Zr-doped wurtzite AlN with Zr on 18.8% of cation sites and charge-compensating vacancies on 6.25% of cation sites, σ = 0, single SQS configuration, Al36Zr9N48 / LDA (remark: not checked against measurements) / lattice constant a: 3.206 Å / lattice constant c: 4.911 Å
α-cristobalite SiO2(101) with 4.9 single silanols per nm², reaction O-HfCl3* + H2Se → O-HfCl2(SeH)* + HCl (co-reactant's ligand exchange; following O-H* + HfCl4 → O-HfCl3* + HCl; the grafted Hf is bonded to one O and one OH of the surface), 1.63 nm² cell / HSE06-D3(BJ)//r2SCAN+rVV10 (remark: not checked against measurements) / adsorption energy before reaction (negative if bound): -0.51 eV / reaction energy (from the separated reactants to the separated products): 0.54 eV / reaction energy (from the separated reactants to the separated products, at the best site found): 0.45 eV / reaction energy (from the separated reactants to the adsorbed products, before desorption): 0.18 eV / desorption energy of the gaseous product: 0.36 eV
gas-phase dissociative ionization e⁻ + Ru(EtCp)Et → RuEt + EtCp⁺ + 2 e⁻ / PBE0-D3(BJ)//ωB97X-D3(BJ) (remark: not checked against measurements; a species has a lower, rearranged form; a ground state's spin is unsure) / thermochemical threshold energy at 0 K: 11.90 eV
hydrogen-passivated Si(100)-2×1 surface with a single H on every dimer atom, O atom (bonded to 2 Si of the surface) of reacted RuO4 (split into O2Ru (on Si) and 2 × O (on Si)), at a coverage of 0.85/nm² / r2SCAN ΔSCF on r2SCAN+rVV10 geometries (remark: its lab check passed, but had no case like this; other products may be lower) / core-level O 1s binding energy (from the vacuum level of the adsorbate-free surface, calibrated to one measured line): 535.85 eV
bare Co(0001) surface relative to amorphous SiO2 with 4.1 OH nm⁻², initial uptake of tricarbonyl(trimethylenemethane)ruthenium after the inhibitor 3-hexyne (100 Pa; a layer with a one-molecule gap in each cell wherever it stays), gas-phase precursor at a pressure of 10 Pa / transition-state theory on rev-vdW-DF2//r2SCAN+rVV10 (no better than guessing on published processes) (remark: this method missed its lab check on sticking probabilities; first steps on ideal surfaces, not a film's selectivity; one patch of a glass that a learned potential made; the reference surface relaxed to a lower form; the slab has a lower form; this approach missed its lab check on selectivity; uptake on Co(0001) is rough) / log10 of the uptake rate on Co(0001) over that on SiO2 (150 °C): 3.0
amorphous InGaZnO4 quenched at 3 K/ps, In atom (with a share of the trapped electrons; neighbours O at 2.12, 2.19, 2.20, 2.28 and 2.28 Å; nearest metal In at 2.96 Å; 2.07 Å from the defect) at an O vacancy holding one H (charge -1; as H on metal; the missing O was bonded to 3 In; nearest metals In at 1.6 Å, In at 2.1 Å, In at 2.2 Å, Ga at 2.9 Å and Ga at 3.5 Å) / r2SCAN ΔSCF (remark: not checked against measurements; a learned potential made the glass; metals trap two of the electrons, and in HSE06 such forms are almost never as stable as charge +1; without the cell's charged background, about 0.2 eV higher per unit of positive charge) / core-level In 3d binding-energy shift (relative to its element's mean in the defect-free film): -0.55 eV
gaseous CoMe(CO)2⁺, doublet, cation of: dicarbonyl(methyl)cobalt / ωB97X-D3(BJ) (remark: a ground state's spin is unsure) / lowest Hirshfeld spin population on one carbonyl ligand: -0.03 / highest Hirshfeld spin population on one carbonyl ligand: 0.00
titanium disilicide in Cmcm, antisite–interstitial pair (Ti_Si + Si_i), lowest-energy configuration found / RPBE + dilute-defect thermodynamics with r2SCAN vibrations (remark: not checked against measurements) / log10 of the equilibrium concentration per lattice site at 400 °C (stoichiometric crystal): -36.2 / log10 of the equilibrium concentration per lattice site at 400 °C (0.2 at.% excess Si): -39.8 / log10 of the equilibrium concentration per lattice site at 400 °C (0.2 at.% excess Ti): -29.1
ceria in Fm-3m, fluorite structure, (111)[11-2] shear, other stress components relaxed / r2SCAN / distance between the Ce-O neighbours that the load stretches most (at 0% shear strain): 2.356 Å / distance between the Ce-O neighbours that the load stretches most (at 1.4% shear strain): 2.371 Å / distance between the Ce-O neighbours that the load stretches most (at 3.5% shear strain): 2.394 Å / distance between the Ce-O neighbours that the load stretches most (at 7% shear strain): 2.433 Å / distance between the Ce-O neighbours that the load stretches most (at 10.5% shear strain): 2.473 Å / distance between the Ce-O neighbours that the load stretches most (at 14% shear strain): 2.514 Å
the reaction AlCl3* + ScI3* → AlCl3I* + ScI2* on Al/Sc-terminated Al3Sc(111) / optB88-vdW//rev-vdW-DF2 (remark: the same calculation in rev-vdW-DF2 missed its lab check; only an estimate, as no saddle converged; further bonds break past the saddle; the top lies below the separated reactants or products) / activation barrier from the separately adsorbed reactants: 0.95 eV
trigonal strontium digermanide, r²SCAN geometry / r2SCAN+SOC + Boltzmann transport with a constant relaxation time (remark: the same calculation in r2SCAN missed its lab check on Hall coefficients for a constant mean free path; the mean Hall coefficient's sign depends on the scattering that is assumed; so anisotropic that a polycrystal's value can lie far from the mean) / ordinary weak-field Hall coefficient at 295 K (negative if electron-like) (field along a): 94.0 ×10⁻¹⁰ m³/C / ordinary weak-field Hall coefficient at 295 K (negative if electron-like) (field along c): 46.7 ×10⁻¹⁰ m³/C / ordinary weak-field Hall coefficient at 295 K (negative if electron-like) (averaged over directions): 78.2 ×10⁻¹⁰ m³/C
the gas-phase reaction AsH2(iBu) → AsH2 + iBu / ωB97M-V//PBE0-D3(BJ) / bond dissociation enthalpy at 298 K: 253.0 kJ/mol / Gibbs energy of reaction at 298 K and 1 bar: 201 kJ/mol / Gibbs energy of reaction at 500 K and 1 bar: 165 kJ/mol / Gibbs energy of reaction at 700 K and 1 bar: 129 kJ/mol
zinc-blende AlAs in F-43m, Co on Al's site, net spin 2 μB at charge 0 and 3 μB at charge -1 / HSE06 + one-dimensional multiphonon theory (remark: from an extrapolated curve; near or past the s-wave limit, so it only shows fast capture; such values missed their lab check badly, and real capture can be far faster) / direct multiphonon capture cross-section at 300 K (hole capture at charge -1): 9.9e-14 cm² / direct multiphonon capture cross-section at 150 K (hole capture at charge -1): 9.5e-14 cm² / direct multiphonon capture cross-section at 450 K (hole capture at charge -1): 1.1e-13 cm² / direct multiphonon capture coefficient at 300 K (hole capture at charge -1): 1.2e-06 cm³/s / activation energy of the capture cross-section near 300 K (hole capture at charge -1): 0.01 eV
Ni/Si-terminated NiSi(111) with O in a subsurface interstitial position, axes b < a < c, the most weakly bound atom of an adsorbed layer of 5.2 O atoms/nm² (4 per cell), with the others left on the surface, most stable site up to 2.15 Å deep / BEEF-vdW on rescaled rev-vdW-DF2 geometries (remark: the same calculation in rev-vdW-DF2 missed its lab check on pure metals; the layer reconstructs the surface, and other reconstructions may be lower) / energy relative to O on the surface: 1.68 eV
amorphous Al2O3 film surface with an areal OH density of 7.2/nm², reaction O-H* + Mo(NtBu)2(NMe2)2 → O-Mo(NtBu)2(NMe2)* + HNMe2 (Mo(NtBu)2(NMe2)2 = bis(tert-butylimido)bis(dimethylamido)molybdenum) at a full inhibitor layer of acetylacetone (enol) (bound by Hacac + OH* → C5H7O2* + H2O; 3.6 per nm²), less one molecule per cell,, cell footprint 1.11 nm² / HSE06-D3(BJ)//r2SCAN+rVV10 (remark: not checked against measurements; a lower path may exist; crowded by its periodic images; one patch of a glass that a learned potential made; the slab has a lower form) / activation barrier (from the adsorbed state): 2.14 eV
gas-phase reaction BMe2(OAc) → BMe2 + OAc / PBE0-D3(BJ) / B-O distance to the leaving ligand in the reactant: 1.615 Å / total Wiberg-Mayer bond order to the leaving ligand: 1.21 / Bader charge on the leaving ligand in the reactant: -0.78 e / electronic dissociation energy to unrelaxed fragments: 563 kJ/mol
the reaction RhO2* → RhO* + O* on Rh(211) / harmonic transition-state theory on optB88-vdW//rev-vdW-DF2 (remark: the same calculation in rev-vdW-DF2 missed its lab check on barriers) / log10 of the forward rate constant in s⁻¹ (200 °C): 9.9 / log10 of the forward rate constant in s⁻¹ (300 °C): 10.4 / log10 of the forward rate constant in s⁻¹ (400 °C): 10.8 / log10 of the backward rate constant in s⁻¹ (300 °C, per site at unit coverages): 8.1
an isolated pair of neutral Lu and Hf atoms, lowest electronic state found, spin-unrestricted / scalar-relativistic PBE0 (remark: unlike r2SCAN's) / net number of unpaired spins (0.45 Å apart): 3
HF-induced Sn–N bond rupture in the oxidized tin nitride surface model Sn(OH)3-NHSn(OH)3 under aqueous conditions, plus 3 explicit H2O, etchant conc. 1 M, route beginning with attachment of the incoming group to the metal / r2SCAN-D4/SMD//B3LYP-D4 (remark: this method missed its lab check; the change with temperature is unreliable; the metal has fewer neighbors than in many solids, so may react far more easily than its film; the metal may hold too few waters; ωB97M-V's barriers on metals are below measured ones; forms with a further bridge, which can be much lower, were left out) / log10 of the Eyring rate per bond in s⁻¹ (80 °C, 1 mol/L of etchant): 4.4
wurtzite AlN in P63mc, C on N's site, in its lowest form at each charge / HSE06 (remark: not checked against measurements) / change in formation energy at a hydrostatic volume change of -1.5% (charge +1, Fermi level at the valence band top): 94 meV / change in formation energy at a hydrostatic volume change of +1.5% (charge +1, Fermi level at the valence band top): -92 meV / change in formation energy at +2% biaxial strain in the (001) plane (charge +1, Fermi level at the valence band top): -80 meV / change in formation energy at -1% strain under uniaxial stress along [100] in the most favourable orientation (charge +1, Fermi level at the valence band top): -36 meV / change in formation energy at +1% strain under uniaxial stress along [100] in the most favourable orientation (charge +1, Fermi level at the valence band top): -47 meV
isolated Nb⁰–W⁰ atom pair, lowest state found, E(AB) − E(A) − E(B) / scalar-relativistic CCSD(T) (remark: not checked against measurements; lacks spin-orbit coupling, which matters here) / interaction energy (1.1 Å apart): 127.2 eV / interaction energy (1.2 Å apart): 74.81 eV / interaction energy (1.3 Å apart): 42.47 eV / interaction energy (1.4 Å apart): 22.42 eV / interaction energy (1.5 Å apart): 10.16 eV / interaction energy (1.6 Å apart): 2.923 eV
amorphous In-Ga-Zn-O (In:Ga:Zn = 1:1:2), O atom (neighbours Ga at 1.87 Å (which has 4 O), Zn at 2.12 Å (4 O), Zn at 2.12 Å (4 O), In at 2.39 Å (6 O); 3.96 Å from the defect) at an O vacancy holding one H (charge +1; as H on metal; the missing O was bonded to 2 In and 2 Zn; nearest metals In at 1.9 Å, Zn at 2.5 Å, In at 2.6 Å, Zn at 3.0 Å and Zn at 3.4 Å) / r2SCAN (remark: such values missed their lab check; a learned potential made the glass) / quadrupole coupling C_Q of ¹⁷O: 3.35 MHz / field-gradient asymmetry η: 0.25
Ru(0001) (clean surface), C atom (bonded to H, 2 C and Hf, and to Ru of the surface; one of 5 alike) of intact adsorbed HfCp2Me2, at a coverage of 0.99/nm² / RPBE ΔSCF on r2SCAN+rVV10 geometries (remark: not checked against measurements; at best metastable, as a reacted form is lower) / core-level C 1s binding-energy shift (relative to C bonded to H, 2 C and Hf in gaseous HfCp2Me2, after adding the adsorbate-free surface's work function): -0.36 eV
amorphous In-Ga-Zn-O (In:Ga:Zn = 3:1:1), O atom (bonded to 3 In; 3.80 Å from the defect) at an O vacancy (charge +2; the missing O was bonded to 3 In; nearest metals In at 2.1 Å, In at 2.2 Å, In at 2.3 Å, In at 3.2 Å and In at 3.3 Å) / LAK on r2SCAN geometries (remark: such values missed their lab check; a learned potential made the glass) / quadrupole coupling C_Q of ¹⁷O: 5.10 MHz